| crystal | case | theory | remark | net s spin on the atom (in its PAW sphere) [electrons] | net p spin on the atom (in its PAW sphere) [electrons] | net d spin on the atom (in its PAW sphere) [electrons] |
|---|---|---|---|---|---|---|
| amorphous indium gallium zinc oxide with an atomic ratio of In:Ga:Zn = 1:3:6 | In atom (neighbours O at 2.06, 2.14, 2.16, 2.18 and 2.25 Å; nearest metal Zn at 3.04 Å; 5.19 Å from the defect) at an O vacancy with one H 4.0 Å away (charge 0; as H on metal; the missing O was bonded to 1 Ga and 3 Zn; the metals nearest to the vacant site are Zn at 1.6 Å, Zn at 1.7 Å, Zn at 1.8 Å, Zn at 3.5 Å and Zn at 3.5 Å) | DFT (r2SCAN) | a learned potential made the glass; this form is never the stable one in HSE06 | 0.002 | 0.001 | 0.001 |
| a-Ga-Zn-O (cation ratio Ga:Zn = 2:1) | Ga atom (neighbours O at 1.82, 1.87, 1.88 and 1.88 Å; nearest metal Ga at 2.87 Å; 2.18 Å from the defect) at an O vacancy holding two H (charge +1; as H2; the missing O was bonded to 2 Ga and 2 Zn; nearest metals Ga at 2.2 Å, Ga at 2.3 Å, Zn at 2.3 Å, Zn at 2.4 Å and Zn at 3.4 Å) | LAK on r2SCAN geometries | a learned potential made the glass; this form is never the stable one in HSE06 | 0.001 | 0.001 | 0.002 |
| low-density a-InGaZnO4 model with ρ = 5.24 g·cm⁻³ | In atom (neighbours O at 2.06, 2.15 and 2.21 Å; nearest metal In at 3.29 Å; 2.86 Å from the defect) with the most spin in its sphere at an O vacancy holding one H (charge 0; as H on metal; the missing O was bonded to 2 In and 1 Ga; nearest metals Ga at 1.9 Å, In at 2.3 Å, In at 2.4 Å, In at 2.9 Å and Ga at 3.2 Å) | LAK on r2SCAN geometries | a learned potential made the glass; this form is never the stable one in HSE06 | 0.217 | 0.055 | 0.001 |
| a-Ga-Zn-O (cation ratio Ga:Zn = 1:2) | Zn atom (neighbours O at 1.91, 1.93, 2.11 and 2.48 Å; nearest metal Ga at 2.87 Å; 1.88 Å from the defect) at an O vacancy (charge +1; the missing O was bonded to 1 Ga and 2 Zn; nearest metals Ga at 1.6 Å, Zn at 1.9 Å, Zn at 2.1 Å, Ga at 2.9 Å and Zn at 3.4 Å) | DFT (r2SCAN) | a learned potential made the glass; this form is never the stable one in HSE06 | 0.005 | 0.024 | 0.027 |